Computed values

1. HfAl₃ (space group I4/mmm), D0_22 structure: RPBE on rescaled r2SCAN geometries (remark: not checked against measurements) bulk ballistic conductance per area at 300 K (along [110]) 0.454 ×10¹⁵ S/m²